Calculated properties

Task: estimate the r²SCAN ΔSCF on r²SCAN+rVV10 geometries result for a surface O atom (bonded to 3 Hf, and to C of the adsorbate; 1.0 Å below the adsorbate-free surface's top heavy atom) beside intact adsorbed COS on monoclinic HfO2(-111) hydroxylated to 2.3 bridged and 2.3 terminal OH groups/nm² (at a coverage of 0.76/nm²) (remark: its lab check passed, but had no case like this; at best metastable, as a reacted form is lower).
Answer: BE(O 1s) relative to E_vac of the surface prior to adsorption (single-line experimental calibration) 537.42 eV, binding energy offset of the oxygen 1s photoemission peak from the substrate's own peak 2.21 eV, initial-state contribution to the substrate-referenced oxygen 1s binding-energy shift 1.69 eV and O 1s XPS shift due to final-state effects, measured from the substrate's own peak 0.52 eV

Q: What does HSE06 ΔSCF on r²SCAN+rVV10 geometries give for an O atom (in ClMoO2; bonded to Mo, and to Y of the surface) of reacted MoO2Cl2 (split into ClMoO2 (on O and Y) and Cl (on Y)) on hydroxylated bixbyite Y2O3(111) surface with 3.1 bridging OH groups per nm² (at a coverage of 0.52/nm²) (remark: its lab check passed, but had no case like this; other products may be lower)?
A: The BE(O 1s) relative to E_vac of the surface prior to adsorption (single-line experimental calibration) is 534.16 eV and the binding energy offset of the oxygen 1s photoemission peak from the substrate's own peak is 1.35 eV.

Q: What does PBEsol ΔSCF on r²SCAN+rVV10 geometries give for a surface O atom (bonded to Al, and to W of the adsorbate; 0.7 Å above the adsorbate-free surface's top heavy atom) beside the adsorbed product of the step O-H* + WCl5 → O-WCl4* + HCl on hydroxylated α-Al2O3(0001), with 15.3 bridging OH per nm² (coverage 0.73 per nm²) (remark: its lab check passed, but had no case like this; the product may have lower forms)?
A: The BE(O 1s) relative to E_vac of the surface prior to adsorption (single-line experimental calibration) is 536.33 eV and the binding energy offset of the oxygen 1s photoemission peak from the substrate's own peak is 1.99 eV.

Task: estimate the HSE06 ΔSCF on r²SCAN+rVV10 geometries result for a surface O atom (bonded to O and 3 Ti; 1.8 Å below the adsorbate-free surface's top heavy atom) beside reacted F2 (split into 2 × F (on Ti)) on surface-hydroxylated anatase TiO2(001) (4.7 OH_t/nm²) (at a coverage of 0.78/nm²) (remark: its lab check passed, but had no case like this; the real surface's full reconstruction is left out; other products may be lower; less sure, as electrons probably drifted into a level that the hole pulls down).
Answer: BE(O 1s) relative to E_vac of the surface prior to adsorption (single-line experimental calibration) 538.76 eV and binding energy offset of the oxygen 1s photoemission peak from the substrate's own peak 3.00 eV

Task: estimate the HSE06 ΔSCF on r²SCAN+rVV10 geometries result for a surface O atom (bonded to 3 Cu, and to B of the adsorbate; 0.1 Å below the adsorbate-free surface's top heavy atom) beside reacted B2H6 (rearranged) on bare Cu2O(111) (coverage 0.81 per nm²) (remark: its lab check passed, but had no case like this; another termination may be more stable; the surface is metastable, as it has a lower form; includes a rearrangement of the slab; other products may be lower).
Answer: BE(O 1s) relative to E_vac of the surface prior to adsorption (single-line experimental calibration) 536.87 eV and binding energy offset of the oxygen 1s photoemission peak from the substrate's own peak 1.20 eV

Q: What does r²SCAN ΔSCF on r²SCAN+rVV10 geometries give for a surface O atom (bonded to Si, and to O of the adsorbate; 2.0 Å below the adsorbate-free surface's top heavy atom) beside adsorbed atomic O on am-SiO2 with a surface F concentration of 4.1 at./nm² (at a coverage of 0.69/nm²) (remark: its lab check passed, but had no case like this; one small patch, and a learned potential made the glass; the surface is metastable, as it has a lower form; a bond of the surface opens; less sure, as electrons probably drifted into a level that the hole pulls down)?
A: The BE(O 1s) relative to E_vac of the surface prior to adsorption (single-line experimental calibration) is 539.61 eV, the binding energy offset of the oxygen 1s photoemission peak from the substrate's own peak is 0.81 eV and the O 1s XPS shift due to final-state effects, measured from the substrate's own peak is -0.30 eV.

Q: What does HSE06 ΔSCF on r²SCAN+rVV10 geometries give for a surface O atom (bonded to 2 H and Zn; donating 2 H bonds to O; 0.6 Å above the adsorbate-free surface's top heavy atom) beside reacted iPrOH (split into C3H7O (on Zn) and H (on O)) on hydroxylated (0001) surface of wurtzite ZnO with 5.6 bridging OH groups per nm² (at a coverage of 0.92/nm²) (remark: the slab has an unscreened polarization field; the slab's own field lowers the top's lines by roughly 0.2 eV against the substrate's; other products may be lower)?
A: The BE(O 1s) relative to E_vac of the surface prior to adsorption (single-line experimental calibration) is 535.46 eV and the binding energy offset of the oxygen 1s photoemission peak from the substrate's own peak is 2.34 eV.

Task: estimate the PBEsol ΔSCF on r²SCAN+rVV10 geometries result for a surface O atom (bonded to 2 Ta, and to Hf of the adsorbate; 2.9 Å below the adsorbate-free surface's top heavy atom) beside intact adsorbed HfCl4 on amorphous Ta2O5 with 4.7 OH per nm² (coverage 0.79 per nm²) (remark: its lab check passed, but had no case like this; one small patch, and a learned potential made the glass; the surface is metastable, as it has a lower form).
Answer: BE(O 1s) relative to E_vac of the surface prior to adsorption (single-line experimental calibration) 535.72 eV and binding energy offset of the oxygen 1s photoemission peak from the substrate's own peak 0.38 eV

Q: What does PBEsol ΔSCF on r²SCAN+rVV10 geometries give for an O atom (in OH; bonded to H, and to 3 W of the surface) of the adsorbed product of the step H2O → OH* + H* (H2O dissociates at a bond to H) on W(110), with half a layer of O in threefold hollows (2×1) (coverage 0.88 per nm²) (remark: its lab check passed, but had no case like this; the product may have lower forms)?
A: The BE(O 1s) relative to the Fermi edge with single-line experimental calibration is 532.56 eV.

Q: What does PBEsol ΔSCF on r²SCAN+rVV10 geometries give for a surface O atom (bonded to 2 Zr, and to C of the adsorbate; 0.6 Å below the adsorbate-free surface's top heavy atom) beside intact adsorbed CF3COOH on hydroxylated monoclinic ZrO2(-111), with 4.5 bridging OH per nm² (coverage 0.75 per nm²) (remark: its lab check passed, but had no case like this; at best metastable, as a reacted form is lower; a bond of the surface opens)?
A: The BE(O 1s) relative to E_vac of the surface prior to adsorption (single-line experimental calibration) is 536.48 eV and the binding energy offset of the oxygen 1s photoemission peak from the substrate's own peak is 1.65 eV.

Task: estimate the r²SCAN ΔSCF on r²SCAN+rVV10 geometries result for a surface O atom (bonded to H and Sn, and to Zn of the adsorbate; 0.1 Å above the adsorbate-free surface's top heavy atom; one of 2 alike) beside the adsorbed product of the step O-H* + O-ZnEt* → (O)2Zn* + C2H6 (earlier: ZnEt2 binds at O-H and loses Et as C2H6) on hydroxylated rutile SnO2(110) (OH_t 4.7 nm⁻², OH_br 4.7 nm⁻²) (at a coverage of 0.78/nm²) (remark: its lab check passed, but had no case like this; the product may have lower forms).
Answer: BE(O 1s) relative to E_vac of the surface prior to adsorption (single-line experimental calibration) 537.31 eV, binding energy offset of the oxygen 1s photoemission peak from the substrate's own peak 1.31 eV, initial-state contribution to the substrate-referenced oxygen 1s binding-energy shift 0.27 eV and O 1s XPS shift due to final-state effects, measured from the substrate's own peak 1.04 eV

Q: What does r²SCAN ΔSCF on r²SCAN+rVV10 geometries give for an O atom (in CO; bonded to C) of reacted W(CO)6 (split into C5O5W (on Pd) and CO (on Pd)) on pristine Pd(111) (at a coverage of 0.95/nm²) (remark: its lab check passed, but had no case like this; other products may be lower)?
A: The BE(O 1s) relative to the Fermi edge with single-line experimental calibration is 530.66 eV.

Q: What does r²SCAN ΔSCF on r²SCAN+rVV10 geometries give for an O atom (in C5H2F6O2; bonded to H and C; accepting an H bond from O, donating an H bond to O) of reacted hexafluoroacetylacetone (enol) (turned into C5H3F6O3 (with OH from the slab, on Ge)) on Ge(100)-(2×1):H,OH with one of each on every dimer and all OH along the same edge of the row (at a coverage of 0.78/nm²) (remark: its lab check passed, but had no case like this; other products may be lower)?
A: The BE(O 1s) relative to E_vac of the surface prior to adsorption (single-line experimental calibration) is 538.32 eV.

Task: estimate the r²SCAN ΔSCF on r²SCAN+rVV10 geometries result for an O atom (in C5H7CuO2; bonded to C and Cu; one of 2 alike) of the adsorbed product of the step Si-H* + Cu(acac)2 → Si-Cu(acac)* + Hacac on Si(100)-(2×1), with one H on each dimer atom (coverage 0.85 per nm²) (remark: its lab check passed, but had no case like this; the product may have lower forms).
Answer: BE(O 1s) relative to E_vac of the surface prior to adsorption (single-line experimental calibration) 535.77 eV

Q: What does LAK ΔSCF on r²SCAN geometries give for an O atom (bonded to 2 Hf at 2.01 to 2.02 Å and 1 Ti at 2.11 Å; 2.9 Å from the defect's centre; 2.1 Å into the monoclinic HfO2(001) from the electrode's outer plane) at interstitial B (0.6 Å outside the electrode's outer plane) in a stack of monoclinic HfO2(001) sandwiched between Ti3AlC(001) electrodes (remark: atoms' shifts narrowly missed their lab check; one small model of the interface; the stack's own moments are left out; the oxide's binding energies are probably too high)?
A: The O 1s XPS peak position in binding energy (EF = 0, calibrated to one measured peak) is 530.63 eV.

Task: estimate the r²SCAN ΔSCF on r²SCAN+rVV10 geometries result for an O atom (bonded to C, and to Si of the surface; accepting an H bond from O) of intact adsorbed MeCHO on amorphous Si2N2O with 1.7 NH2, 3.4 OH and 3.4 NH per nm² (coverage 0.85 per nm²) (remark: its lab check passed, but had no case like this; one small patch, and a learned potential made the glass; the surface is metastable, as it has a lower form; at best metastable, as a reacted form is lower).
Answer: BE(O 1s) relative to E_vac of the surface prior to adsorption (single-line experimental calibration) 537.01 eV, binding energy offset of the oxygen 1s photoemission peak from the substrate's own peak 0.65 eV, initial-state contribution to the substrate-referenced oxygen 1s binding-energy shift 0.39 eV and O 1s XPS shift due to final-state effects, measured from the substrate's own peak 0.26 eV